DFT results

## NiCoCl4 (P2/m)
r2SCAN+U+rVV10 results
mean atomic volume: 20 Å³ per atom

## cubic V₆GeP (Pm3̄)
DFT-r2SCAN results
K0: 210 GPa

## orthorhombic TaWB₂ (Pmc2₁)
DFT-r2SCAN results
remark: metallic, and in good metals electrons carry most of the heat
Pugh ratio (K/G): 1.63
speed of longitudinal sound waves: 6.34 km/s
shear-wave speed cs: 3.68 km/s
average elastic wave velocity vm: 4.08 km/s
Debye characteristic temperature: 550 K
minimum lattice thermal conductivity: 1.6 W/(m·K)

## monoclinic K₂S₂O₇ (C2/c)
DFT-r2SCAN results
c-axis hole effective mass: 15 m0
effective hole mass parallel to b: 39 m0